Simulation summary

We ran BLYP on Co6Al5CdSi3 (P31m) (middle pair) (remark: doubtful: it includes the strain energy of another functional's geometry) and found that its interaction energy of the pair (negative for attraction) is -0.248 eV.
When B24C5As (P1) (two solute atoms near each other) is calculated with AM05 (remark: doubtful: it includes the strain energy of another functional's geometry), the interaction energy of the pair (negative for attraction) is 0.456 eV.
When MgAl11N8As4 (P3m1) (intermediate pair configuration) is calculated with HSE12s (remark: doubtful: it includes the strain energy of another functional's geometry), the interaction energy of the pair (negative for attraction) is 0.884 eV.
We ran r2SCAN+rVV10 on Ni6V6O19Cl2 (P1) (intermediate pair configuration) (remark: doubtful: it includes the strain energy of another functional's geometry) and found that its interaction energy of the pair (negative for attraction) is -0.621 eV.
When Y3Sc2AlPN5 (P1) (far pair) is calculated with MS0 (remark: doubtful: it includes the strain energy of another functional's geometry), the interaction energy of the pair (negative for attraction) is 0.366 eV.
We ran r2SCAN+SOC on Ti13Mo13Si2C24 (P1) (distant dopant pair) (remark: doubtful: it includes the strain energy of another functional's geometry) and found that its interaction energy of the pair (negative for attraction) is -1.486 eV.
We ran r2SCAN+SOC on In5SnSe6 (P-1) (close pair) (remark: doubtful: it includes the strain energy of another functional's geometry) and found that its interaction energy of the pair (negative for attraction) is -0.170 eV.
When Mo10B5C (Cmme) (middle pair) is calculated with PET-OMat-S (machine-learned potential) (remark: doubtful: the cell, or its vacuum, may be too small for this result), the interaction energy of the pair (negative for attraction) is 0.112 eV.
We ran HSE06 hybrid DFT on Al5B20C2N23 (P1) (intermediate pair configuration) (remark: doubtful: it includes the strain energy of another functional's geometry) and found that its interaction energy of the pair (negative for attraction) is -0.603 eV.
We ran HSE06 hybrid DFT on Ba4Sr2O5N (C2/c) (distant dopant pair) (remark: doubtful: it includes the strain energy of another functional's geometry) and found that its interaction energy of the pair (negative for attraction) is -0.058 eV.
When SrNi10Au2B6 (P1) (distant dopant pair) is calculated with r2SCAN+SOC (remark: doubtful: it includes the strain energy of another functional's geometry), the interaction energy of the pair (negative for attraction) is 0.008 eV.
When RuSi7Ge8 (P-4m2) (distant dopant pair) is calculated with B1WC (remark: doubtful: it includes the strain energy of another functional's geometry), the interaction energy of the pair (negative for attraction) is 0.116 eV.
We ran DFT-LDA on Ga11GeSe6S6 (P3) (intermediate pair configuration) (remark: doubtful: it includes the strain energy of another functional's geometry) and found that its interaction energy of the pair (negative for attraction) is -0.680 eV.
When IrPt11Ag4 (Amm2) (two solute atoms near each other) is calculated with HSE06 hybrid DFT (remark: doubtful: it includes the strain energy of another functional's geometry), the interaction energy of the pair (negative for attraction) is -0.067 eV.
When Cs4Al4AsTe7 (P1) (close pair) is calculated with DFT (PBEsol), the interaction energy of the pair (negative for attraction) is -0.812 eV.
When Zr8Zn7Cu (Fd-3m) (distant dopant pair) is calculated with r2SCAN meta-GGA (remark: doubtful), the interaction energy of the pair (negative for attraction) is 0.071 eV.
We ran rVV10 on Zr3PTe14 (P1) (distant dopant pair) (remark: doubtful: the cells may differ in a second way, such as a distortion that only some of them made, so their differences needn't come from the stated change) and found that its interaction energy of the pair (negative for attraction) is -0.093 eV.
When Sr4Zn3SF13 (Pm) (two solute atoms near each other) is calculated with MACE-MPA-0 (machine-learned potential), the interaction energy of the pair (negative for attraction) is -0.848 eV.
We ran DFT-LDA on YSc6Se7S (Pmm2) (far pair) (remark: doubtful: it includes the strain energy of another functional's geometry) and found that its interaction energy of the pair (negative for attraction) is 0.261 eV.
We ran SCAN+rVV10 on As14Be2Te19 (P1) (two solute atoms near each other) (remark: doubtful: it includes the strain energy of another functional's geometry) and found that its interaction energy of the pair (negative for attraction) is -1.977 eV.
When Au3Cu12Zn10Ag2 (C2) (distant dopant pair) is calculated with CHGNet 0.3.0 (machine-learned potential), the interaction energy of the pair (negative for attraction) is -0.011 eV.
We ran DFT (PBEsol) on Sn2Pb19S15Se6 (P1) (two solute atoms near each other) (remark: doubtful: the reference from which the result counts may be unsound) and found that its interaction energy of the pair (negative for attraction) is -0.025 eV.
When Cd4Zn3SeS6 (C2) (distant dopant pair) is calculated with rev-vdW-DF2 (remark: doubtful: it includes the strain energy of another functional's geometry), the interaction energy of the pair (negative for attraction) is 0.002 eV.
When In6Ga2P2As5Te (Cm) (two solute atoms near each other) is calculated with SG4 (remark: doubtful: it includes the strain energy of another functional's geometry), the interaction energy of the pair (negative for attraction) is 0.289 eV.
When Y2Pd6PS7 (I222) (middle pair) is calculated with DFT (PBEsol) (remark: doubtful), the interaction energy of the pair (negative for attraction) is 0.068 eV.
When Ti7BiGa4N4 (P-3m1) (distant dopant pair) is calculated with HSE06 hybrid DFT (remark: doubtful: it includes the strain energy of another functional's geometry), the interaction energy of the pair (negative for attraction) is 0.052 eV.
We ran DFT (PBEsol) on GaSn7Si6Ge10 (P1) (far pair) (remark: doubtful: the cells may differ in a second way, such as a distortion that only some of them made, so their differences needn't come from the stated change) and found that its interaction energy of the pair (negative for attraction) is 0.121 eV.
When Ti7AgC8 (P4/mmm) (distant dopant pair) is calculated with HSEsol (remark: doubtful: it includes the strain energy of another functional's geometry), the interaction energy of the pair (negative for attraction) is -0.337 eV.
When PdSi7O16 (P1) (intermediate pair configuration) is calculated with HSEsol (remark: doubtful: it includes the strain energy of another functional's geometry), the interaction energy of the pair (negative for attraction) is 0.052 eV.
We ran PET-OMAD-S+D3(BJ) (machine-learned potential) on Ag4Bi2Sb2TeSe7 (P1) (intermediate pair configuration) and found that its interaction energy of the pair (negative for attraction) is 0.027 eV.
When Cs7KCd4Pb4 (Cm) (middle pair) is calculated with PET-MAD-S 1.6 (machine-learned potential), the interaction energy of the pair (negative for attraction) is -0.003 eV.
We ran PET-MAD-S 1.6 (machine-learned potential) on Ge2MgSb7Te14 (Cm) (far pair) (remark: doubtful: it includes the strain energy of another functional's geometry) and found that its interaction energy of the pair (negative for attraction) is 0.057 eV.